DFT results

the reaction CH2CCH* → CHCCH* + H* on Rh(100) was studied in non-spin-polarized r2SCAN+rVV10//rev-vdW-DF2 (remark: the same calculation in rev-vdW-DF2 missed its lab check; these minima needn't be the lowest), where its forward barrier height from the neighboring reactant-side minimum to the saddle point equals 0.793 eV and its reverse activation energy relative to the adjacent product-side local minimum equals 0.585 eV. the elementary step CHCHO* + * → CHCO* + H* on Ir(100) was studied in non-spin-polarized r2SCAN+rVV10//rev-vdW-DF2 (remark: the same calculation in rev-vdW-DF2 missed its lab check; these minima needn't be the lowest), where its forward barrier height from the neighboring reactant-side minimum to the saddle point equals 0.108 eV and its reverse activation energy relative to the adjacent product-side local minimum equals 0.812 eV.